ordered Ba<sub>0.5</sub>SrCa<sub>0.5</sub>SnTiO<sub>6</sub> (R3m, #160) was studied in MACE-MPA-0 (machine-learned potential) (remark: without LO-TO splitting), where its top zone-centre optical mode equals 792 cm⁻¹. Cs<sub>2</sub>InCl<sub>5</sub> (P4/mmm, #123) was studied in PET-OMat-S (machine-learned potential) (remark: without LO-TO splitting), where its top zone-centre optical mode equals 257 cm⁻¹. Within PET-MAD-S 1.6 (machine-learned potential), Sn<sub>6</sub>S<sub>2</sub>PoTe<sub>3</sub> (C2/m, #12) (remark: without LO-TO splitting) is found to have a top zone-centre optical mode of 149 cm⁻¹. Within MACE-MPA-0 (machine-learned potential), Mn<sub>4</sub>ZnGaC<sub>2</sub> (P-6m2, #187) (remark: without LO-TO splitting) is found to have a top zone-centre optical mode of 531 cm⁻¹. Within optB88-vdW, LaPo (lanthanum polonide) (Fm-3m, #225) (remark: without LO-TO splitting) is found to have a top zone-centre optical mode of 125 cm⁻¹. Within PET-OMat-S (machine-learned potential), TaPtCoZn (F-43m, #216) (remark: not the ground state; without LO-TO splitting) is found to have a top zone-centre optical mode of 181 cm⁻¹. TaCoRuAl5 (Pmm2) was studied in MACE-MPA-0 (machine-learned potential) (remark: doubtful: it relaxed to a cell whose proportions differ from the given one's by over 8%; without LO-TO splitting), where its top zone-centre optical mode equals 370 cm⁻¹. Within PBEsol, ordered Mg<sub>0.4</sub>Hg<sub>0.6</sub>Se (I-4m2, #119) (remark: without LO-TO splitting) is found to have a top zone-centre optical mode of 298 cm⁻¹. ordered MoS<sub>0.5</sub>Se<sub>1.5</sub> (P3m1, #156) (+1.5% (0001) biaxial strain) was studied in rev-vdW-DF2 (remark: without LO-TO splitting), where its top zone-centre optical mode equals 417 cm⁻¹. Within SevenNet-0 (machine-learned potential), In3AlP2Bi2 (P1) (remark: without LO-TO splitting) is found to have a top zone-centre optical mode of 387 cm⁻¹. C<sub>5</sub>H<sub>10</sub>N<sub>2</sub>O<sub>6</sub> (P2<sub>1</sub>, #4) was studied in rVV10 (remark: without LO-TO splitting), where its top zone-centre optical mode equals 3517 cm⁻¹. Within vdW-DF2, PdNiSi (P4/nmm, #129) (remark: without LO-TO splitting) is found to have a top zone-centre optical mode of 376 cm⁻¹. C54H58Sn2 (P-1) was studied in PET-OMAD-S+D3(BJ) (machine-learned potential) (remark: without LO-TO splitting), where its top zone-centre optical mode equals 3111 cm⁻¹. MnFe<sub>2</sub>Al<sub>3</sub> (P4/mmm, #123) was studied in SevenNet-l3i5 (machine-learned potential) (remark: without LO-TO splitting), where its top zone-centre optical mode equals 378 cm⁻¹. LaCe<sub>2</sub>SnO (P4/mmm, #123) was studied in SevenNet-0 (machine-learned potential) (remark: without LO-TO splitting), where its top zone-centre optical mode equals 199 cm⁻¹. HfMo<sub>2</sub>O<sub>8</sub> (hafnium molybdate) (P-3m1, #164) was studied in rVV10 (remark: doubtful: it relaxed to a cell whose proportions differ from the given one's by over 8%; without LO-TO splitting), where its top zone-centre optical mode equals 979 cm⁻¹. Within r2SCAN+D3(BJ), CuO<sub>2</sub> (copper dioxide) (R-3m, #166) (remark: without LO-TO splitting) is found to have a top zone-centre optical mode of 506 cm⁻¹. Within PBEsol, SrMgGa<sub>4</sub> (P-6m2, #187) (remark: without LO-TO splitting) is found to have a top zone-centre optical mode of 208 cm⁻¹. Fe<sub>5</sub>PbAl<sub>4</sub> (P4/mmm, #123) was studied in SevenNet-l3i5 (machine-learned potential) (remark: without LO-TO splitting), where its top zone-centre optical mode equals 344 cm⁻¹. Within MACE-MPA-0 (machine-learned potential), Zr<sub>2</sub>FeRh (Fm-3m, #225) (remark: without LO-TO splitting) is found to have a top zone-centre optical mode of 187 cm⁻¹. C<sub>6</sub>H<sub>8</sub>Cl<sub>2</sub>N<sub>2</sub>Ni (P2/c, #13) (at p = 4.5 GPa) was studied in rVV10 (remark: without LO-TO splitting), where its top zone-centre optical mode equals 3199 cm⁻¹. Within PET-OMat-S (machine-learned potential), Zr<sub>3</sub>CN<sub>2</sub> (P6<sub>3</sub>/mmc, #194) (remark: without LO-TO splitting) is found to have a top zone-centre optical mode of 664 cm⁻¹. ZrAu<sub>2</sub>Al (P6<sub>3</sub>/mmc, #194) was studied in EAM (force field) (remark: without LO-TO splitting), where its top zone-centre optical mode equals 230 cm⁻¹. Within MACE-MPA-0 (machine-learned potential), Y<sub>2</sub>LuHf<sub>3</sub>Ir<sub>6</sub> (Immm, #71) (remark: without LO-TO splitting) is found to have a top zone-centre optical mode of 197 cm⁻¹.